Simulation summary

A surface Si atom (bonded to 3 N; 0.1 Å below the adsorbate-free surface's top heavy atom; one of 2 alike) beside reacted WF6 (split into F4W (on N) and 2 × F (on Si)) on bare β-Si3N4(10-10) (coverage 0.76 per nm²) was studied in r2SCAN+rVV10 (remark: other products may be lower), where its smallest bonded Si–N distance equals 1.63 Å and its longest Si-N bond distance equals 1.67 Å.